Calculated properties

## AlCl3 adsorbed on α-quartz SiO2(10-10) with 7.6 vicinal silanols per nm², molecular adsorbate, areal density 0.76 nm⁻²
RPBE-D3//r2SCAN+rVV10 results
remark: the same calculation in r2SCAN+rVV10 missed its lab check; counts from the monomer, though the vapour can be largely dimers
adsorption energy, defined as E(adsorbate/surface) − E(surface) − E(free adsorbate): -1.42 eV